First-principles data

- m-HfO₂, complex formed by oxygen-site carbon and hafnium-site lanthanum, charge 0, spin 1/2, on the O site with 4 Hf at a mean 2.20 Å, about C1 symmetry, nucleus: La with 6 O at 2.24 to 2.45 Å and 1 C at 2.56 Å, part of the defect, 2.56 Å from the atom with the most spin: DD-PBE0 on HSE06 geometries local spin population from Voronoi analysis 0.028 electrons
- SnO₂(110) (rutile, fluorinated, F coverage 9.3 nm⁻²), reaction Sn(THF)* + 4 F* → Sn vacancy + SnF4(THF)(g) at a top Sn atom (originally bonded to 5 O and 1 F), 1.29 nm² surface cell: HSE06-D3(BJ)//r²SCAN+rVV10 (remark: not checked against measurements; a state may be metastable; sensitive to the slab's thickness) ΔE_des of the etch product 3.79 eV
- CuAu-I ordered InGaAs₂ (P-4m2), complex formed by gallium-site beryllium and an interstitial hydrogen atom, ordered alloy, lowest-energy configuration for each charge state: DD-r²SCAN (remark: not checked against measurements) relaxation volume in charge state 0 0.0 Å3, rate of change of formation energy with (001) in-plane biaxial tensile strain at charge 0 -14 meV/%, formation energy change per unit tensile strain under uniaxial stress along [100] (tetragonal axes), lowest value over orientations, q = 0 -30 meV/%, max ∂E_form/∂ε for uniaxial stress along tetragonal [100], tension positive, maximum taken over orientations, charge state q = 0 16 meV/%
- amorphous 4:1:1 indium-gallium-zinc oxide, O atom (of a hydroxyl; neighbours In at 2.23 Å (which has 5 O), In at 2.24 Å (6 O), In at 2.27 Å (6 O); H at 0.987 Å; 0.99 Å from the defect) at two interstitial H from a split H2 (charge 0; as one H on metal and a hydroxyl; the metals nearest to either H are In at 1.8 Å, In at 2.6 Å, In at 2.6 Å, In at 2.6 Å and In at 2.7 Å): LAK ΔSCF on r²SCAN geometries (remark: a learned potential made the glass) O 1s core-level shift (CLS) from the mean O binding energy in the pristine film 1.97 eV
- phosphosilicate glass with one P to eight Si (modelled as Si32P4O74), reaction Si-O + CH3OH → Si-OCH3 + H-O of one molecule with one Si-O bond, at the bond with the lowest transition state found: rev-vdW-DF2 on r²SCAN+rVV10 geometries (remark: barely checked against measurements; the glass is a bond-switching model; probably about 0.2 eV too low, to judge by coupled cluster on molecules) barrier height from the molecule's lowest-energy configuration adjacent to the bond 0.64 eV
- Si₀.₅Ge₀.₅(001) channel strained to Si with HfO₂/SiO₂ as gate dielectric, O atom (bonded to 2 Si at 1.67 to 1.69 Å and 1 Hf at 2.48 Å; 0.6 Å into the amorphous SiO2 from the SiO2/HfO2 interface nearest the channel's lower face) in a stack: HSE06 ΔSCF (remark: atoms' shifts narrowly missed their lab check; one small model of the interface; the alloy is an ordered stand-in) O 1s core-electron binding-energy shift ΔEb against the interior average of the amorphous SiO₂ on the top face of the channel 0.51 eV
- amorphous In-Ga oxide (In:Ga = 1:1), O atom (bonded to 1 In and 2 Ga; to 2 In and 2 Ga without the defect; 2.67 Å from the defect) at an O vacancy (charge 0; the missing O was bonded to 3 In and 1 Ga; nearest metals In at 1.7 Å, Ga at 1.8 Å, In at 2.2 Å, In at 2.6 Å and Ga at 3.0 Å): HSE06 on r²SCAN geometries (remark: such values missed their lab check; a learned potential made the glass; the sign means little, as η is near 1) nuclear quadrupole coupling constant C_Q of ¹⁷O 4.25 MHz
- GaN, complex formed by gallium-site silicon and an interstitial fluorine atom, charge 0, Cs symmetry, atom: the defect's F, with 1 Si, 2 Ga and 6 N as neighbours: r²SCAN (remark: further local modes may be missing) on-site force constant along the stiffest axis (all other atoms fixed) 18.5 eV/Å², on-site force constant along the intermediate principal axis (all other atoms fixed) 16.4 eV/Å², lowest eigenvalue of the single-atom Hessian (all other atoms frozen) 13.5 eV/Å²
- vitreous Hf₂Si₂O₅N₂, reaction Si-N + H2 → Si-H + H-N of one molecule with one Si-N bond, at one 1.68 Å bond picked as typical, with the attacked Si bonded to 2 O and 2 N, and the leaving N to 2 Si and 1 Hf at angles of 126° and 134° to the bond: r²SCAN+rVV10 (remark: a learned potential made the glass; the attacked bond doesn't fully break; a higher saddle may lie on the way) calculated Γ-point band gap of the cell at the transition state 3.48 eV
- Y_Mo+V_Te defect complex in free-standing 2H-MoTe₂ single layer: dielectric-dependent range-separated hybrid r²SCAN (remark: such values missed their lab check) ε(+/0) − Ev 0.16 eV, Ec − ε(+/0) 1.74 eV, (+1/0) transition level referenced to vacuum -5.24 eV, ε(0/-) − Ev 0.90 eV, Ec − ε(0/-) 1.00 eV, (0/-1) transition level referenced to vacuum -4.50 eV
- 4H-SiC (P63mc), vanadium (V, which isn't a vacancy) on Si's site next to interstitial F, 4H polytype, charge +1, spin 1/2, on the quasi-cubic site of Si, about C1 symmetry, nucleus: C with 4 Si at 1.96 to 1.98 Å and 1 V at 2.14 Å, 2.14 Å from the atom with the most spin: r²SCAN on HSE06 geometries (remark: in a test radical the isotropic part was over 25% off the all-electron value) ¹³C Fermi contact term a -1.42 MHz, ¹³C anisotropic hyperfine parameter b (A∥ = a + 2b) 4.12 MHz
- hexagonal La2O3 (P-3m1), Al on La's site next to N on O's site, charge +4, at a 4-fold site of O, C1 symmetry: PBEsol at r²SCAN's lattice interatomic distance d_N–O from the defect N, averaged over 2 adjacent O atoms 1.350 angstrom, interatomic distance d_Al–O from the defect Al, averaged over 3 adjacent O atoms 1.780 angstrom
- the reaction CH2NH2* → CH2NH* + H* on Al/Ru-terminated RuAl(110): RPBE//rev-vdW-DF2 energy barrier for the surface reaction from the adsorbed initial state 0.94 eV
- amorphous 2:1:3 indium-gallium-zinc oxide, Zn atom (bonded to 4 O; 3.79 Å from the defect) at an O vacancy holding one H (charge +1; as H on metal; the missing O was bonded to 1 In, 1 Ga and 2 Zn; nearest metals Zn at 1.8 Å, Zn at 1.9 Å, In at 2.2 Å, Ga at 2.3 Å and Zn at 3.4 Å): r²SCAN (remark: not checked against measurements; a learned potential made the glass; without the cell's charged background, about 0.2 eV higher per unit of positive charge; with the core hole its sign may differ) initial-state ΔBE(Zn 1s) vs. the Zn mean in the defect-free film 0.37 eV, initial-state Zn 1s core-level binding energy shift relative to the same atom in the defect-free structure 0.11 eV
- HfZrO₄ (Pc), complex formed by oxygen-site carbon and hafnium-site tungsten, ordered alloy, lowest-energy configuration for each charge state: HSE (remark: not checked against measurements) P_min (q = -2, EF at VBM), lowest principal value of the elastic dipole tensor Pij (P > 0 for expansion) 3.2 eV, second-largest principal value of the elastic dipole tensor Pij at q = -2 with the Fermi level at the valence band edge (positive sign for expansion) 10.0 eV, largest elastic dipole eigenvalue at charge -2, Fermi energy at the valence-band maximum (positive if the lattice expands) 16.5 eV
- amorphous In-Zn oxide (In:Zn = 1:2), Zn atom (neighbours O at 1.90, 1.91 and 1.93 Å; nearest metal Zn at 2.97 Å; 2.21 Å from the defect) at an O vacancy (charge +2; the missing O was bonded to 3 In and 1 Zn; nearest metals In at 2.2 Å, Zn at 2.2 Å, In at 2.5 Å, In at 2.5 Å and Zn at 3.2 Å): HSE06 on r²SCAN geometries (remark: such values missed their lab check; a learned potential made the glass; includes a lasting rearrangement of the glass) ⁶⁷Zn quadrupole coupling C_Q (eQV_zz/h) 49.1 MHz, quadrupolar asymmetry 0.25